Simulation summary

Mo$_{2}$NiRh (Pmmm, No. 47) / PBEsol / volume 13.5 Å³/atom
Au$_{2}$CuIn$_{2}$Pd (C2, No. 5) / LDA / density of states within about 0.2 eV of the Fermi level 0.425 states/eV per atom
Au$_{2}$Nb$_{2}$V (I4/mmm, No. 139) / r2SCAN / lattice constant a 3.309 Å / lattice constant c 15.33 Å / density 12.48 g/cm³ / mean distance to the nearest neighbour 2.779 Å
InN$_{5}$Sc$_{3}$Y (R3m, No. 160) / B1WC / calculated band gap 1.50 eV
ZrN (P63/mmc) / r2SCAN / elastic constant C13 122.1 GPa / elastic constant C33 546.3 GPa / elastic constant C44 112.9 GPa / Poisson's ratio (Hill average) 0.254 / longitudinal speed of sound in a polycrystal 7.998 km/s / transverse speed of sound in a polycrystal 4.596 km/s; vs experiment: ZrN (Fm-3m): Poisson's ratio 0.25
GaIr$_{2}$Zr (P4/mmm, No. 123) / LDA / volume 15.2 Å³/atom
AlGeTa (P4/nmm, No. 129), using the MgTaGe cell parameters / PBEsol / resistivity times mean free path, ρλ (along c) 22.17 10⁻¹⁶ Ω m²
SrPtH4 (Immm) / PBEsol / volume 11.8 Å³/atom